DFT-PBEsol predicts that Co at the Σ5 (001) twist grain boundary in fcc Rh (1.38 solute atoms per nm²) (remark: the same calculation in r2SCAN missed its lab check) has a min. E_seg, E(most stable segregation site) − E(most stable site in bulk Rh) of -0.14 eV.
r2SCAN+rVV10 gives O diffusion along the coincidence interface of Rh(111) with two sheets of graphene (matched at 13:16 surface cells, rotated by 13.9°, graphene strained by -1.6% and -1.6%) (remark: the same calculation in r2SCAN missed its lab check; an idealized interface) an E_segr vs the solute in its ground-state site in bulk Rh (<0 = bound) of -3.02 eV.
DFT-r2SCAN predicts that C diffusion along the coincidence interface of Rh(111) with O-terminated α-quartz SiO2(0001) (matched at 13:4 surface cells, rotated by 13.9°, SiO2 strained by -1.5% and -1.5%) (remark: this method missed its lab check; an idealized interface) has an E_segr vs the solute in its ground-state site in bulk Rh (<0 = bound) of -0.81 eV.